{"compound": "tetragonal MgPt5Zn2", "space_group": "I4/mmm", "method": "r2SCAN", "Drude plasma energy ħΩ_p [eV]": 3.51, "RMS Fermi velocity [×10⁵ m/s]": 3.91, "λ × ρ_0 [×10⁻¹⁶ Ω m²]": 18.9, "minimum plasma frequency [eV]": 3.13, "maximum plasma frequency [eV]": 3.69, "best-axis ρλ [×10⁻¹⁶ Ω m²]": 16.3}
{"compound": "rhombohedral Cu3Ag", "space_group": "R-3m", "method": "r2SCAN", "Drude plasma energy ħΩ_p [eV]": 8.74, "RMS Fermi velocity [×10⁵ m/s]": 11.8, "λ × ρ_0 [×10⁻¹⁶ Ω m²]": 7.69, "minimum plasma frequency [eV]": 8.36, "maximum plasma frequency [eV]": 8.92, "best-axis ρλ [×10⁻¹⁶ Ω m²]": 7.30}